Computed values

HSE06 gives an O vacancy with 2 Al in place of 2 Hf beside it near the interface of monoclinic HfO2(001) on amorphous SiO2 (0.7 Å into the monoclinic HfO2 from interface 1) (remark: one site in one model; one charge is only metastable; this method missed its lab check) a transition level above valence band of monoclinic HfO2 (0/-1) of 5.78 eV.